Relaxed structures from a DFT study of AlH(CH3)2 adsorbed on Al/Co-terminated CoAl(110) precovered with 14.3 Al per nm²

They can include metastable forms and reference structures, such as a clean host or a free molecule. Learned potentials proposed many of the starting structures, and made any amorphous part.

A slab (Al46C2Co32H7), relaxed in rev-vdW-DF2 with the first 32 atoms held:
87
Lattice="9.8332 0 0 -3.2777 9.2708 0 0 0 25" pbc="T T F"
Al 0 0 6
Co 2.458 0 6
Al 4.917 0 6
Co 7.375 0 6
Co -0.819 2.318 6
Al 1.639 2.318 6
Co 4.097 2.318 6
Al 6.555 2.318 6
Al -1.639 4.635 6
Co 0.819 4.635 6
Al 3.278 4.635 6
Co 5.736 4.635 6
Co -2.458 6.953 6
Al 0 6.953 6
Co 2.458 6.953 6
Al 4.917 6.953 6
Co 0.819 1.159 8.007
Al 3.278 1.159 8.007
Co 5.736 1.159 8.007
Al 8.194 1.159 8.007
Al 0 3.477 8.007
Co 2.458 3.477 8.007
Al 4.917 3.477 8.007
Co 7.375 3.477 8.007
Co -0.819 5.794 8.007
Al 1.639 5.794 8.007
Co 4.097 5.794 8.007
Al 6.555 5.794 8.007
Al -1.639 8.112 8.007
Co 0.819 8.112 8.007
Al 3.278 8.112 8.007
Co 5.736 8.112 8.007
Al 0.003 0 10.023
Co 2.455 0 10.008
Co -0.819 2.32 10.01
Al 1.638 2.319 10.022
Co 4.097 2.317 10.008
Al 6.558 2.318 10.022
Co 0.815 4.637 10.001
Al 3.285 4.637 10.018
Co 5.743 4.636 10.013
Al 8.191 4.635 10.024
Al 4.921 6.947 10.018
Al -0.005 6.958 10.012
Co 2.461 6.952 9.991
Co 7.373 6.953 10.013
Al 1.634 9.268 10.012
Co 4.1 9.268 9.998
Co 5.733 1.135 12.035
Al 8.206 1.147 12.013
Al 3.277 1.16 12.02
Al -0.012 3.484 12.026
Co 2.458 3.496 12.044
Al 4.917 3.465 12.016
Al 1.646 5.815 11.98
Al -1.654 8.099 12.044
Co 0.786 8.121 12.04
Al 3.276 8.089 11.985
Co 0.836 1.158 12.058
Co 7.363 3.48 12.072
Co -0.807 5.798 12.05
Co 4.133 5.78 12.066
Al 6.573 5.815 12.053
Co 5.729 8.11 12.051
Al 6.663 2.125 14.028
Al 1.543 2.472 14.03
Al 1.87 9.105 14.047
Al -1.557 4.706 14.082
Al 3.052 4.76 14.057
Al 0.106 6.842 14.062
Al 4.8 7.104 14.077
Al 6.472 9.232 14.062
Al 5.704 4.612 14.549
Al 2.496 0.01 14.613
Al 4.11 2.306 14.635
Al -0.82 2.338 15.029
Al 2.432 6.923 15.417
Al 4.748 7.411 16.838
H 2.961 7.012 17.024
H 7.435 0.669 17.067
H 5.255 4.93 17.502
H 9.112 0.356 17.598
H 6.732 5.919 17.557
C 4.805 9.231 17.605
C 5.651 5.923 17.773
H 4.47 9.197 18.656
H 5.529 6.039 18.863

A slab (Al46C2Co32H7), relaxed in rev-vdW-DF2 with the first 32 atoms held:
87
Lattice="9.8332 0 0 -3.2777 9.2708 0 0 0 25" pbc="T T F"
Al 0 0 6
Co 2.458 0 6
Al 4.917 0 6
Co 7.375 0 6
Co -0.819 2.318 6
Al 1.639 2.318 6
Co 4.097 2.318 6
Al 6.555 2.318 6
Al -1.639 4.635 6
Co 0.819 4.635 6
Al 3.278 4.635 6
Co 5.736 4.635 6
Co -2.458 6.953 6
Al 0 6.953 6
Co 2.458 6.953 6
Al 4.917 6.953 6
Co 0.819 1.159 8.007
Al 3.278 1.159 8.007
Co 5.736 1.159 8.007
Al 8.194 1.159 8.007
Al 0 3.477 8.007
Co 2.458 3.477 8.007
Al 4.917 3.477 8.007
Co 7.375 3.477 8.007
Co -0.819 5.794 8.007
Al 1.639 5.794 8.007
Co 4.097 5.794 8.007
Al 6.555 5.794 8.007
Al -1.639 8.112 8.007
Co 0.819 8.112 8.007
Al 3.278 8.112 8.007
Co 5.736 8.112 8.007
Al 4.918 0 10.022
Co -0.821 2.32 9.991
Al 1.638 2.312 10.012
Co 4.097 2.318 10.008
Al 6.555 2.325 10.018
Co 0.816 4.637 9.998
Al 3.277 4.638 10.022
Co 5.734 4.642 10.013
Al 8.186 4.638 10.018
Al 4.917 6.95 10.024
Co -2.458 6.951 10.013
Al -0.001 6.956 10.023
Co 2.46 6.954 10.009
Al -3.272 9.268 10.012
Co -0.818 9.267 10.007
Co 4.1 9.268 10.001
Co 0.839 1.13 12.04
Al 3.279 1.159 12.02
Co 5.754 1.165 12.043
Al 8.211 1.172 11.98
Al -0.021 3.467 11.985
Co 2.437 3.466 12.036
Al 4.905 3.473 12.016
Al 1.624 5.802 12.013
Al -1.646 8.093 12.043
Al 3.288 8.103 12.026
Co 7.349 3.505 12.066
Co -0.82 5.787 12.052
Co 4.104 5.784 12.071
Al 6.569 5.817 12.053
Co 0.813 8.128 12.058
Co 5.735 8.124 12.05
Al 1.405 2.481 14.047
Al 3.061 4.673 14.029
Al 1.816 9.232 14.029
Al 9.692 0.062 14.061
Al 6.748 2.146 14.057
Al -1.458 4.575 14.078
Al -0.009 6.862 14.062
Al 4.955 7.053 14.082
Al 5.725 4.597 14.55
Al 2.455 0.039 14.612
Al 4.082 2.326 14.635
Al 2.477 6.96 15.03
Al 8.994 2.281 15.415
Al -1.169 4.62 16.841
H -0.934 2.805 17.024
H 1.409 4.925 17.073
H 6.158 4.249 17.5
C 0.522 5.296 17.609
H 6.585 5.975 17.569
H 0.546 6.398 17.598
C 6.957 4.958 17.776
H 0.602 4.973 18.661
H 7.107 4.874 18.866

A slab (Al46C2Co32H7), relaxed in rev-vdW-DF2 with the first 32 atoms held:
87
Lattice="9.8332 0 0 -3.2777 9.2708 0 0 0 25" pbc="T T F"
Al 0 0 6
Co 2.458 0 6
Al 4.917 0 6
Co 7.375 0 6
Co -0.819 2.318 6
Al 1.639 2.318 6
Co 4.097 2.318 6
Al 6.555 2.318 6
Al -1.639 4.635 6
Co 0.819 4.635 6
Al 3.278 4.635 6
Co 5.736 4.635 6
Co -2.458 6.953 6
Al 0 6.953 6
Co 2.458 6.953 6
Al 4.917 6.953 6
Co 0.819 1.159 8.007
Al 3.278 1.159 8.007
Co 5.736 1.159 8.007
Al 8.194 1.159 8.007
Al 0 3.477 8.007
Co 2.458 3.477 8.007
Al 4.917 3.477 8.007
Co 7.375 3.477 8.007
Co -0.819 5.794 8.007
Al 1.639 5.794 8.007
Co 4.097 5.794 8.007
Al 6.555 5.794 8.007
Al -1.639 8.112 8.007
Co 0.819 8.112 8.007
Al 3.278 8.112 8.007
Co 5.736 8.112 8.007
Co -0.818 2.316 9.991
Al 1.639 2.31 10.018
Co 4.098 2.318 10.008
Al 6.556 2.323 10.012
Co 0.817 4.639 10.001
Al 3.276 4.636 10.022
Co 5.735 4.639 10.008
Al 8.188 4.639 10.012
Co -2.459 6.955 10.013
Al 0 6.957 10.024
Co 2.457 6.952 10.01
Al 4.917 6.95 10.023
Al -3.27 9.269 10.018
Co -0.818 9.264 10.013
Al 1.64 9.268 10.022
Co 4.101 9.269 9.998
Al 3.289 1.163 12.016
Co 5.757 1.17 12.035
Al 8.215 1.168 11.985
Al -0.017 3.463 11.98
Co 2.44 3.47 12.044
Al 4.915 3.477 12.02
Co 7.356 3.505 12.04
Al 1.628 5.803 12.026
Al 6.563 5.813 12.044
Al 3.293 8.105 12.013
Co 0.845 1.13 12.066
Co -0.819 5.782 12.05
Co 4.104 5.779 12.059
Al -1.652 8.089 12.053
Co 0.812 8.122 12.072
Co 5.736 8.119 12.051
Al 6.789 2.155 14.047
Al 3.1 4.674 14.03
Al 1.857 9.234 14.029
Al 9.652 0.06 14.077
Al 1.446 2.489 14.057
Al -1.499 4.572 14.062
Al -0.038 6.852 14.083
Al 4.926 7.045 14.062
Al 2.471 0.038 14.548
Al 4.112 2.309 14.635
Al 5.739 4.597 14.612
Al 2.439 6.947 15.03
Al -0.799 2.353 15.417
Al 9.342 0.007 16.838
H 9.126 1.825 17.024
H 3.482 8.995 17.062
H 2.016 0.35 17.507
H 4.332 7.518 17.596
H -1.704 7.899 17.556
C 4.365 8.62 17.603
C -2.067 8.916 17.774
H 4.284 8.948 18.653
H -2.219 8.99 18.865

A slab (Al46C2Co32H7), relaxed in rev-vdW-DF2 with the first 32 atoms held:
87
Lattice="9.8332 0 0 -3.2777 9.2708 0 0 0 25" pbc="T T F"
Al 0 0 6
Co 2.458 0 6
Al 4.917 0 6
Co 7.375 0 6
Co -0.819 2.318 6
Al 1.639 2.318 6
Co 4.097 2.318 6
Al 6.555 2.318 6
Al -1.639 4.635 6
Co 0.819 4.635 6
Al 3.278 4.635 6
Co 5.736 4.635 6
Co -2.458 6.953 6
Al 0 6.953 6
Co 2.458 6.953 6
Al 4.917 6.953 6
Co 0.819 1.159 8.007
Al 3.278 1.159 8.007
Co 5.736 1.159 8.007
Al 8.194 1.159 8.007
Al 0 3.477 8.007
Co 2.458 3.477 8.007
Al 4.917 3.477 8.007
Co 7.375 3.477 8.007
Co -0.819 5.794 8.007
Al 1.639 5.794 8.007
Co 4.097 5.794 8.007
Al 6.555 5.794 8.007
Al -1.639 8.112 8.007
Co 0.819 8.112 8.007
Al 3.278 8.112 8.007
Co 5.736 8.112 8.007
Al 4.922 0.001 10.021
Co 7.376 -0.001 10.007
Al 1.639 2.316 10.001
Co 4.098 2.312 10.013
Al 6.553 2.323 10.029
Co 9.005 2.32 9.992
Co 0.815 4.639 10.002
Al 3.278 4.637 10.023
Co 5.737 4.638 10.015
Al 8.187 4.638 10.026
Al 4.918 6.947 10.026
Co -2.456 6.957 10.011
Al 0.001 6.952 10.014
Co 2.463 6.951 10.011
Al -3.276 9.267 10.001
Co -0.817 9.267 9.998
Al 3.263 1.128 12.03
Co 0.816 1.152 11.987
Al 8.206 1.171 11.997
Al -0.021 3.472 11.989
Co 2.437 3.453 12.027
Al 4.905 3.469 12.016
Al 1.631 5.792 12.036
Al 6.579 5.823 12.041
Al -1.625 8.123 12.038
Co 0.839 8.097 12.02
Al 3.302 8.102 12.028
Co 5.75 8.122 12.046
Co 5.733 1.162 12.082
Co 7.345 3.508 12.086
Co -0.81 5.804 12.063
Co 4.108 5.773 12.078
Al 9.8 0.042 13.997
Al 1.501 2.386 14
Al 3.086 4.622 14.029
Al 1.743 9.185 14.023
Al 6.806 2.107 14.095
Al -1.433 4.606 14.091
Al -0.075 6.994 14.076
Al 4.965 7.058 14.066
Al 5.768 4.583 14.528
Al 4.151 2.303 14.674
Al 2.49 6.912 14.981
Al 2.476 0.061 15.125
Al -0.749 2.334 15.375
Al 0.174 0.128 16.62
H 1.928 0.267 16.812
C -0.473 2.014 17.506
H -0.458 3.121 17.452
H 6.489 7.07 17.651
H 4.988 7.992 17.874
C 6.087 8.063 17.906
H 8.442 1.735 18.044
H 0.394 1.821 18.168
H 6.387 8.302 18.939

A slab (Al46C2Co32H7), relaxed in rev-vdW-DF2 with the first 32 atoms held:
87
Lattice="9.8332 0 0 -3.2777 9.2708 0 0 0 25" pbc="T T F"
Al 0 0 6
Co 2.458 0 6
Al 4.917 0 6
Co 7.375 0 6
Co -0.819 2.318 6
Al 1.639 2.318 6
Co 4.097 2.318 6
Al 6.555 2.318 6
Al -1.639 4.635 6
Co 0.819 4.635 6
Al 3.278 4.635 6
Co 5.736 4.635 6
Co -2.458 6.953 6
Al 0 6.953 6
Co 2.458 6.953 6
Al 4.917 6.953 6
Co 0.819 1.159 8.007
Al 3.278 1.159 8.007
Co 5.736 1.159 8.007
Al 8.194 1.159 8.007
Al 0 3.477 8.007
Co 2.458 3.477 8.007
Al 4.917 3.477 8.007
Co 7.375 3.477 8.007
Co -0.819 5.794 8.007
Al 1.639 5.794 8.007
Co 4.097 5.794 8.007
Al 6.555 5.794 8.007
Al -1.639 8.112 8.007
Co 0.819 8.112 8.007
Al 3.278 8.112 8.007
Co 5.736 8.112 8.007
Al 4.922 0.001 10.02
Co 7.375 -0.001 10.006
Al 1.639 2.317 10.002
Co 4.097 2.313 10.012
Al 6.553 2.323 10.029
Co 9.007 2.322 9.993
Co 0.815 4.639 10.005
Al 3.277 4.637 10.024
Co 5.737 4.638 10.014
Al 8.187 4.639 10.027
Al 4.917 6.948 10.026
Co -2.456 6.957 10.011
Al 0.001 6.952 10.013
Co 2.463 6.951 10.011
Al -3.277 9.267 10
Co -0.817 9.265 9.996
Al 3.259 1.126 12.024
Co 0.815 1.152 11.986
Al 8.203 1.173 11.99
Al -0.023 3.474 11.997
Co 2.438 3.451 12.035
Al 4.905 3.47 12.01
Al 1.632 5.794 12.036
Al 6.577 5.827 12.038
Al -1.629 8.126 12.041
Co 0.836 8.097 12.016
Al 3.298 8.105 12.033
Co 5.747 8.124 12.043
Co 5.729 1.164 12.084
Co 7.345 3.512 12.09
Co -0.81 5.808 12.064
Co 4.109 5.772 12.079
Al 9.78 0.054 13.998
Al 1.5 2.376 14.005
Al 3.076 4.631 14.034
Al 1.718 9.183 14.023
Al 6.811 2.094 14.095
Al -1.449 4.632 14.094
Al -0.07 7.005 14.076
Al 4.967 7.059 14.065
Al 5.758 4.576 14.515
Al 4.149 2.304 14.629
Al 2.495 6.923 14.986
Al 2.434 0.056 15.148
Al -0.752 2.368 15.374
Al 0.16 0.072 16.629
H -0.414 1.744 16.965
H 3.177 0.496 17.169
C 2.139 0.173 17.39
H 6.027 7.138 17.745
H 4.651 8.262 17.697
C 5.734 8.192 17.881
H -1.048 8.479 17.913
H 1.815 0.943 18.117
H 5.924 8.47 18.93
